Mg2ScTaN4 (P2/m, monoclinic) / r²SCAN / B/G 1.35 / longitudinal speed of sound 7.90 km s⁻¹ / shear-wave speed cs 4.83 km s⁻¹ / average acoustic velocity 5.33 km s⁻¹ / characteristic Debye temperature Θ 721 K / minimum lattice thermal conductivity 2.0 W m⁻¹ K⁻¹
K2EuP4O12 (I-4, tetragonal) / r²SCAN / convex hull distance ΔE_hull 3 meV/atom / cohesive energy of the solid 5.29 eV atom⁻¹ / density ρ 3.24 g/cc
Mn2IrPt5 (Pbam, orthorhombic) / r²SCAN / net magnetization 0.84 T / spin polarization at EF 22 %
Ni5PdTe12 (C2/m, monoclinic) / r2SCAN+rVV10 / occupation n_3d per Ni atom 8.8 / occupied Ni 3d band centre relative to EF -2.65 eV / occupation n_4d per Pd atom 9.1 / occupied Pd 4d band centre relative to EF -4.09 eV / occupation n_5s per Te atom 1.9 / occupied Te 5s band centre relative to EF -11.79 eV
Rb2TeS2 (Cmc2_1, orthorhombic) / r2SCAN+rVV10 shifted to the HSE06 gap / refractive index along the a axis at 589 nm 3.03 / b-axis refractive index at 589 nm 2.03 / refractive index along the c axis at 589 nm 2.82
Tl2CS3 (C2/c) / r2SCAN+rVV10 / average atomic basin volume of thallium from Bader analysis 28.5 Å3 / average atomic basin volume of carbon from Bader analysis 10.1 Å3 / average atomic basin volume of sulfur from Bader analysis 25.0 Å3
BaAu2GeSe2S2 (C2) / r2SCAN+rVV10 / modulus of the germanium nuclear quadrupole coupling e²Qq/h 4.86 MHz / highest NQR transition frequency for Ge 0.772 MHz / electric field gradient (EFG) Vzz at selenium nuclei -28.9 ×10²¹ V/m² / electric field gradient asymmetry η at the selenium nucleus 0.85 / electric field gradient (EFG) Vzz at sulfur nuclei -12.5 ×10²¹ V/m² / electric field gradient asymmetry η at the sulfur nucleus 0.89
SrRhPdGa2 (I-4m2) / r²SCAN / optical absorption per unit volume of a small spherical particle in water between 400 and 700 nm 24 μm²/μm³ / optical absorption per unit volume of a small spherical particle in water between 700 and 1350 nm 6.0 μm²/μm³